uncovered (110) surface of SnO2 with the rutile structure, ordered monolayer of the carboxylic acid C8H8O2 (R-COOH → RCOO* + H*, R = benzyl, H* on a surface anion), 2.33 molecules per nm², 1 per cell | BEEF-vdW on rev-vdW-DF2 geometries (remark: not checked against measurements; sensitive to the slab's thickness) | average reaction energy per adsorbate (uncoated surface and gas as reference, negative = favourable) -2.57 eV
bare InAs(110), Hf atom (in Cl3Hf; bonded to 3 Cl, and to As of the surface) of the adsorbed product of the step HfCl4 → HfCl3* + Cl*, coverage 0.64 per nm² | r2SCAN on r2SCAN+rVV10 geometries (remark: the product may have lower forms; less sure, as electrons probably drifted into a level that the hole pulls down) | net Bader charge of the core-ionized hafnium atom, core-hole charge included 1.94 e | Bader electrons gained by the adsorbate upon core-hole creation (overestimates the charge transfer) 0.73
gaseous In(iPr-fmd)2, name: bis(N,N'-diisopropylformamidinato)indium | binary-encounter-Bethe (BEB) theory on G0W0 levels//ωB97X-D3(BJ) (remark: not checked against measurements) | total ionization cross section at an incident electron energy of 8 eV 0.406 Å² | total ionization cross section at an incident electron energy of 10 eV 1.61 Å² | total ionization cross section at an incident electron energy of 12 eV 3.36 Å² | total ionization cross section at an incident electron energy of 15 eV 9.08 Å² | total ionization cross section at an incident electron energy of 20 eV 20.9 Å² | total ionization cross section at an incident electron energy of 30 eV 38.1 Å²
ligand redistribution Ti(CH3)2Cl2(g) + Al(CH3)3(g) → Ti(CH3)3Cl(g) + Al(CH3)2Cl(g) | PBE0-D3(BJ)//ωB97X-D3(BJ) (remark: not checked against measurements) | enthalpy of reaction at 298 K 20.3 kJ/mol